Calculated properties

Crystal; Space group; Method; Result
Pb2AlSnS5; Cmc21; r²SCAN; "average Bader charge of Pb 1.10 e; average Bader charge of Al 2.33 e; average Bader charge of Sn 1.35 e; average Bader charge of S -1.18 e"
Hf2MoAl; Fm-3m; r²SCAN; "average Bader charge of Hf 1.09 e; average Bader charge of Mo -1.52 e; average Bader charge of Al -0.65 e"